| crystal | case | functional | remark | result |
|---|---|---|---|---|
| the reaction CHCHC* → CHC* + CH* on Ru(0001) | - | harmonic transition-state theory on rev-vdW-DF2 | this method missed its lab check on barriers | log10 of the rate constant of the forward reaction in s⁻¹ at 200 °C 4.6; log10 of the rate constant of the forward reaction in s⁻¹ at 300 °C 6.2; log10 of the rate constant of the forward reaction in s⁻¹ at 400 °C 7.3; log10 of the backward rate constant in site⁻¹ s⁻¹ at 300 °C and unit coverages 2.5 |
| BH2N(CH3)2(a) → BHN(CH3)2(a) + H(a) on the Mo(321) facet | - | harmonic transition-state theory on r2SCAN+rVV10//rev-vdW-DF2 | the same calculation in rev-vdW-DF2 missed its lab check on barriers | log10 of the rate constant of the forward reaction in s⁻¹ at 200 °C 12.1; log10 of the rate constant of the forward reaction in s⁻¹ at 300 °C 12.4; log10 of the rate constant of the forward reaction in s⁻¹ at 400 °C 12.5; log10 of the backward rate constant in site⁻¹ s⁻¹ at 300 °C and unit coverages 6.4; log10 of the reactive sticking probability at 300 °C 0.0 |
| the reaction SiHI* → SiH* + I* on Mo/Si-terminated tetragonal MoSi2(110) | - | harmonic transition-state theory on r2SCAN+rVV10//rev-vdW-DF2 | the same calculation in rev-vdW-DF2 missed its lab check on barriers; the saddle is mainly another motion than the bond's breaking | log10 of the rate constant of the forward reaction in s⁻¹ at 200 °C 10.9; log10 of the rate constant of the forward reaction in s⁻¹ at 300 °C 11.1; log10 of the rate constant of the forward reaction in s⁻¹ at 400 °C 11.3; log10 of the backward rate constant in site⁻¹ s⁻¹ at 300 °C and unit coverages 5.8 |
| elementary step cyclo[C(CH2)CHCHCHCH]* + O* -> cyclo[C(CH)CHCHCHCH]* + OH* on the Rh(111) surface | - | harmonic transition-state theory on RPBE//rev-vdW-DF2 | - | log10 k_fwd (s⁻¹ per site, unit coverages) at 200 °C -3.6; log10 k_fwd (s⁻¹ per site, unit coverages) at 300 °C -0.7; log10 k_fwd (s⁻¹ per site, unit coverages) at 400 °C 1.4; log10 of the backward rate constant in site⁻¹ s⁻¹ at 300 °C and unit coverages 6.4 |
| dissociation of adsorbed RuH(PF3)3 into adsorbed RuH(PF3)2 and PF3 on the Al-terminated RuAl(100) surface | - | harmonic transition-state theory on optB88-vdW//rev-vdW-DF2 | the same calculation in rev-vdW-DF2 missed its lab check on barriers; only an estimate, as no saddle converged | log10 of the rate constant of the forward reaction in s⁻¹ at 200 °C 7.0; log10 of the rate constant of the forward reaction in s⁻¹ at 300 °C 8.1; log10 of the rate constant of the forward reaction in s⁻¹ at 400 °C 8.9 |
| the reaction BCl3* → BCl2* + Cl* on Ir(111) | - | harmonic transition-state theory on r2SCAN+rVV10//rev-vdW-DF2 | the same calculation in rev-vdW-DF2 missed its lab check on barriers | log10 of the rate constant of the forward reaction in s⁻¹ at 200 °C 12.1; log10 of the rate constant of the forward reaction in s⁻¹ at 300 °C 12.2; log10 of the rate constant of the forward reaction in s⁻¹ at 400 °C 12.4; log10 of the backward rate constant in site⁻¹ s⁻¹ at 300 °C and unit coverages 6.3; log10 of the reactive sticking probability at 300 °C 0.0 |
| the reaction SiH3SiH2SiH2* → SiH3SiH2* + SiH2* on Ru/Si-terminated CsCl-type RuSi(110) | - | harmonic transition-state theory on RPBE//rev-vdW-DF2 | an adsorbate has partly split; the barrier may be too low, as DFT didn't follow the whole path | log10 of the rate constant of the forward reaction in s⁻¹ at 200 °C 4.2; log10 of the rate constant of the forward reaction in s⁻¹ at 300 °C 5.8; log10 of the rate constant of the forward reaction in s⁻¹ at 400 °C 6.9 |
| reaction SiCl* + H* → HCl* + Si* on Si-terminated NbSi2(10-12) | - | harmonic transition-state theory on optB88-vdW//rev-vdW-DF2 | the same calculation in rev-vdW-DF2 missed its lab check on barriers | log10 k_fwd (s⁻¹ per site, unit coverages) at 200 °C -6.7; log10 k_fwd (s⁻¹ per site, unit coverages) at 300 °C -3.2; log10 k_fwd (s⁻¹ per site, unit coverages) at 400 °C -0.8; log10 of the backward rate constant in site⁻¹ s⁻¹ at 300 °C and unit coverages 8.2 |
| N2O(a) → N2(a) + O(a) on the Ni(111) facet | - | harmonic transition-state theory on r2SCAN+rVV10//rev-vdW-DF2 | the same calculation in rev-vdW-DF2 missed its lab check on barriers | log10 of the rate constant of the forward reaction in s⁻¹ at 200 °C 12.6; log10 of the rate constant of the forward reaction in s⁻¹ at 300 °C 12.6; log10 of the rate constant of the forward reaction in s⁻¹ at 400 °C 12.6; log10 of the backward rate constant in site⁻¹ s⁻¹ at 300 °C and unit coverages -11.7; log10 of the reactive sticking probability at 300 °C 0.0 |
| the reaction Ti(N(CH3)2)3Cp(NH)* + H* → Ti(N(CH3)2)2Cp(NH)* + HN(CH3)2* on N/Ti-terminated TiN(100) | - | harmonic transition-state theory on optB88-vdW//rev-vdW-DF2 | the same calculation in rev-vdW-DF2 missed its lab check on barriers; a lower path, on which other bonds change too, may exist | log10 k_fwd (s⁻¹ per site, unit coverages) at 200 °C 4.9; log10 k_fwd (s⁻¹ per site, unit coverages) at 300 °C 6.2; log10 k_fwd (s⁻¹ per site, unit coverages) at 400 °C 7.2; log10 of the backward rate constant in site⁻¹ s⁻¹ at 300 °C and unit coverages -10.4 |
| transfer of one C2H5 group from adsorbed Al(Me-amd)(C2H5)2 to the Al/Co-terminated CoAl(110) surface to leave adsorbed Al(Me-amd)(C2H5) | Me-amd: N,N'-dimethylacetamidinate | harmonic transition-state theory on rev-vdW-DF2 | this method missed its lab check on barriers | log10 of the rate constant of the forward reaction in s⁻¹ at 200 °C 9.3; log10 of the rate constant of the forward reaction in s⁻¹ at 300 °C 9.8; log10 of the rate constant of the forward reaction in s⁻¹ at 400 °C 10.1; log10 of the backward rate constant in site⁻¹ s⁻¹ at 300 °C and unit coverages 4.5; log10 of the reactive sticking probability at 300 °C 0.0 |